With PBE, we obtain for the (10-10) surface of wurtzite CdS [P63mc] (14.5 Å film) an average nearest-neighbor distance of 2.523 Å, a film thickness t from the outermost nuclear positions of 12.54 Å and a minimum nearest-neighbour distance of 2.436 Å.